SnSrBa [F$\bar{4}$3m]; DFT-PBEsol; bulk modulus 24 GPa
BaPdTe2 [I-4m2]; DFT-PBEsol; bulk modulus 56 GPa
Zr$_4$TeSe$_3$ [I4mm]; SevenNet-l3i5 (machine-learned potential); bulk modulus 35 GPa
SrCaCl4 [P4/mmm], 1 + 1 superlattice; PET-MAD-S 1.6 (machine-learned potential); bulk modulus 42 GPa
CdMg$_5$S$_2$Se$_4$ [P1]; DFT-PBEsol; bulk modulus 51 GPa
HgZn3S2Se2 [Pm]; Stillinger-Weber (force field); bulk modulus 75 GPa
ZnLiBa$_4$ [P4/mmm]; hybrid DFT (HSE06); bulk modulus 11 GPa
ZrTi2ZnIn2 [I4/mmm]; DFT-PBEsol; bulk modulus 110 GPa
Hg$_3$K$_6$O [C2/m]; SevenNet-l3i5 (machine-learned potential); bulk modulus 11 GPa
AlNaFr$_2$F$_6$ [Fm$\bar{3}$m]; LDA+SOC; bulk modulus 50 GPa
InMg$_3$N [Pm$\bar{3}$m]; DFT (LDA); bulk modulus 79 GPa
CaZn3O4 [P-43m]; rigid-ion Morse (force field); bulk modulus 124 GPa
Zn$_2$Au$_2$Ba [I4/mmm]; PET-OMAD-S (machine-learned potential); bulk modulus 65 GPa
W$_3$TiCN$_3$ [Amm2]; MACE-MPA-0 (machine-learned potential); bulk modulus 429 GPa
Ni$_2$PtW [I$\bar{4}$m2]; DFT-PBEsol; bulk modulus 292 GPa
GeHgS$_2$ [P$\bar{3}$m1]; DFT-PBEsol; bulk modulus 31 GPa